Task: estimate the vdW-DF-cx result for a (100) slab of Ca$_{3}$Ag$_{2}$ intermetallic (space group #127) (slab thickness = 16.0 Å) (remark: doubtful).
Answer: density of electronic states g(E) within roughly 0.2 eV on either side of the Fermi level 0.680 states/eV per atom